First-principles data

Ni1 O5 Sb1 Sc1 (space group P3c1) / r²SCAN+U / formation energy: -2.26 eV atom⁻¹
MnGeSb2 (space group I-42d), (312) surface / r²SCAN+rVV10 (remark: may be polar) / surface energy per unit area: 0.67 J/m^2
Be2 Co3 V1 (space group Cmcm) / r2SCAN / modulus of elasticity in shear: 123 GPa / tensile modulus: 305 GPa
CaF2-type PtGa2 / PBEsol / incompressibility: 133 GPa